Simulation summary

Rh adatoms on Rh(111), slab area 1.01 × 10⁻¹⁴ cm² per cell
functional: RPBE//rev-vdW-DF2
remark: not checked against measurements
average formation energy per adsorbate with respect to solid Rh, 1.0 adsorbates/nm²: 1.36 eV
average formation energy per adsorbate with respect to solid Rh, 15.9 adsorbates/nm²: -0.01 eV

Ruddlesden-Popper phase Ca2TiO4, stress-free, space group Pbca, the ideal Ruddlesden-Popper cell's axes a ≤ b
functional: GGA-PBEsol
a: 3.814 angstrom
length of lattice vector b: 3.814 angstrom
unit cell parameter c: 11.780 angstrom
volume per formula unit: 85.66 Å^3

gas-phase reaction Ag(hfac)(PEt3) → Ag(hfac) + PEt3, hfac: hexafluoroacetylacetonato
functional: ωB97M(2)//PBE0-D3(BJ)
remark: not checked against measurements
bond dissociation enthalpy at 298 K: 184.5 kJ/mol

Cl diffusion along the symmetrical [1-10] tilt boundary (Σ = 3, (112) boundary plane) in body-centred cubic Mo
functional: GGA-PBEsol
remark: the same calculation in r2SCAN missed its lab check
Q = E_f + Em along [1-10] (E_f = 0 if no defect must form): 2.47 eV
Q = E_f + Em along [11-1] (E_f = 0 if no defect must form): 2.50 eV
activation energy in the easiest direction minus the bulk value: -0.69 eV
difference between grain-boundary and bulk activation energies plus segregation energy (lowest-barrier direction): -1.19 eV

an O vacancy near the interface of amorphous HfO2 on amorphous In3GaZn2O8, 5.5 Å into the amorphous In3GaZn2O8 from interface 2, at a site bonded to 1 Ga + 1 In + 1 Zn
functional: HISS
remark: one site in one model; a metastable level in HSE06; the glass itself may hold the carrier; the same calculation in HSE06 missed its lab check
ε(+1/0) − E_VBM, a-In3GaZn2O8: 2.80 eV

Ba/Mo co-doped tetragonal ZrO2 (P42/nmc) with 6.25% Ba and 6.25% Mo on the cation sites, zero pressure, one Zr28Ba2Mo2O64 SQS
functional: HSE
remark: the same calculation in r2SCAN+rVV10 missed its lab check; the tetragonal cell is distorted, and is tetragonal only on average
tr(ε^S)/3 (static, relative): 38.8
smallest principal component of the clamped static dielectric tensor: 24.5
intermediate principal clamped static permittivity ε^S: 42.0
maximum principal static dielectric constant, strain-clamped: 50.0

CaC2-type lanthanum carbide, structure optimized with r2SCAN
functional: PBEsol + Boltzmann transport with a constant mean free path
remark: the same calculation in r2SCAN missed its lab check
apparent Hall density at T = 295 K based on the magnitude of the average RH: 2.26 ×10²² cm⁻³
Hall mobility at 295 K divided by the mean free path in nm: 2.21 cm2/V·s

Ti on the Cu site at the (112)[1-10] symmetric tilt grain boundary in θ-CuAl2, one solute per 0.83 nm² of GB, occupying the most loosely packed Cu site
functional: r²SCAN
remark: not checked against measurements
ΔE_seg from a substitutional site in bulk CuAl2 (negative = attractive): -1.16 eV

gas-phase dissociative ionization e⁻ + GaPhCl2 → GaCl2⁺ + Ph + 2 e⁻
functional: B2GP-PLYP-D3(BJ)//ωB97X-D3(BJ)
remark: not checked against measurements
reaction threshold energy from thermochemistry at 0 K: 11.88 eV

β-trisilicon tetranitride, point defect C_Si, charge +1, spin 1/2, about Cs symmetry, nucleus: Si with 4 N at 1.73 to 1.75 Å, 3.35 Å from the atom with the most spin, mean of 2 alike
functional: r2SCAN on HSE06 geometries
spin density integrated over the atom's Voronoi cell: 0.001 electrons

hafnium zirconate (Pc), (Mg_Hf–C_O) defect complex, polar orthorhombic phase, Hf and Zr in alternate (001) planes, charge +2, at a 3-fold site of O, C1 symmetry, local vibrational mode: the 3rd highest of 3
functional: RPBE at r2SCAN's lattice
remark: its lab check passed, but had no case like this; may lie within the host's longitudinal optical band
harmonic frequency: 788 1/cm

gas-phase dissociative electron attachment e⁻ + GeH2(PMe3) → GeH2⁻ + PMe3
functional: PBE0-D3(BJ)//ωB97X-D3(BJ)
remark: not checked against measurements
reaction threshold energy from thermochemistry at 0 K: 0.47 eV

amorphous SiO2 with 4.1 OH per nm², etch step (*O)2SiF2 + HF(g) + iPrOH(g) → (*O)SiF3 + *OH + CH3(CH(CH3)(OH))(g) (HF breaking the Si-O back bond, with iPrOH as the proton's relay; once the site has reacted with 1 HF), at the Si that starts bonded to F at 1.57, F at 1.58, O at 1.60 and O at 1.61 Å, whose 1.61 Å bond breaks, 1.45 nm² cell
functional: RPBE//r2SCAN+rVV10
remark: r2SCAN+rVV10 missed its lab check on barriers; one patch of a glass that a learned potential made; one site of one small amorphous model; the surface is metastable, as it has a lower form
energy barrier from the adsorbed reactants to the transition state: 0.81 eV
saddle-point energy relative to the separated-reactant asymptote: 0.45 eV
reverse activation barrier with respect to the adsorbed final state: 0.81 eV
effective activation energy Ea,eff (largest rise from any state to any subsequent state, desorption included): 0.81 eV

fcc Cu symmetric tilt Σ5 (210)/[001] GB with O solute, one impurity atom per 0.86 nm²
functional: r²SCAN
remark: this method missed its lab check
E_seg at the most stable segregation site, relative to an interstitial site in bulk Cu (negative if bound): -1.14 eV

Tl-doped Si (Fd-3m, 3.12 at.% substitutional Tl, 1.5×10²¹ cm⁻³), regularly spaced neutral dopants, constrained to the pristine r2SCAN cell, no SO coupling
functional: LAK on r2SCAN geometries
remark: not checked against measurements
unfolded spectral weight at the Fermi level: 55 %
Tl character of the band at the Fermi surface: 16 %
Fermi-surface band character from the original atom on the dopant site, before substitution: 3.1 %

BN (F-43m), Cr on B's site
functional: DD-RSH-CAM
remark: this charge state isn't settled
distance between Cr and its nearest neighbor N in the -2 charge state: 1.87 angstrom
off-centre displacement of the Cr atom at charge -2: 0.00 angstrom

H⁺ release from aqueous [GaF2(H2O)4]⁺ to form dissolved [GaF2(OH)(H2O)3]
functional: r2SCAN-D4/SMD//B3LYP-D4 with 12 explicit outer waters
remark: the same calculation in ωB97M-V/SMD missed its lab check; the method's mean absolute error on like measurements is 2.6 log units
acid ionization constant (pK_a) at 25 °C: 4.3

clean MgO(100) slab, top Mg atom (originally bonded to 5 O) carrying 1 Me2amd (the surface has 1 H on its O atoms; Me2amd = N,N'-dimethylacetamidinate), periodic surface cell, 1.41 nm² in area
functional: r2SCAN+rVV10
remark: a state may be metastable
Bader charge of the Mg atom: 1.75 e
net Bader charge of all ligands: -0.85 e
Δz of the Mg atom (positive outward): 0.20 angstrom
shortest Mg–surface bond length: 2.05 angstrom
remaining surface coordination of the Mg atom, ligands excluded: 5

Lu4Rh7Ge6 (Im-3m), structure optimized with r2SCAN
functional: r2SCAN+SOC + Boltzmann transport with a constant mean free path
remark: the same calculation in r2SCAN missed its lab check; the mean Hall coefficient's sign depends on the scattering that is assumed
ordinary Hall coefficient R0 in the weak-field limit at 295 K (negative for electron-like carriers): 3.53 ×10⁻¹⁰ m³/C

baddeleyite-type hafnium(IV) oxide, point defect Ru_Hf
functional: HSE
remark: less sure for a partly filled d or f shell; the host's gap may be too narrow
ε(−/2−) − Ev: 4.09 eV
Ec − ε(−/2−): 1.60 eV
ε(2−/4−) − Ev: 5.21 eV
Ec − ε(2−/4−): 0.47 eV

the gas-phase reaction Zr(nBu)Cl3 → ZrCl3 + nBu
functional: a collision-limit estimate on ωB97M(2)//PBE0-D3(BJ)
remark: not checked against measurements
log10 of an upper bound on the high-pressure rate constant in s⁻¹ at 200 °C: -11.8
log10 of an upper bound on the high-pressure rate constant in s⁻¹ at 300 °C: -6.3
log10 of an upper bound on the high-pressure rate constant in s⁻¹ at 400 °C: -2.5

oxygen interstitial defect in amorphous In-Ga-Zn oxide of metal composition In:Ga:Zn = 3:2:1, charge -1, bonds r(Ga–O) = 1.99 Å and 2.12 Å, r(In–O) = 2.14 Å
functional: r²SCAN
remark: a learned potential made the glass
net atomic charge of that O from Bader analysis: -1.10 e

amorphous 1:3:2 indium-gallium-zinc oxide, O atom (bonded to 2 Ga and 1 Zn; 2.49 Å from the defect) at an O vacancy holding one H (charge -1; as H on metal; the missing O was bonded to 2 Ga and 1 Zn; nearest metals Zn at 1.2 Å, Ga at 1.8 Å, Ga at 2.2 Å, Zn at 3.1 Å and Zn at 3.6 Å)
functional: HSE06 on r2SCAN geometries
remark: such values missed their lab check; a learned potential made the glass; metals trap two of the electrons, and in HSE06 such forms are almost never as stable as charge +1; includes a lasting rearrangement of the glass
¹⁷O C_Q: 6.13 MHz

SiH3(NMe2) adsorbed on bare InP(110), non-dissociative adsorption, θ = 0.68 nm⁻²
functional: r2SCAN+rVV10
Q_Bader(adsorbate), net: 0.01 e
VL shift upon adsorption: -0.59 eV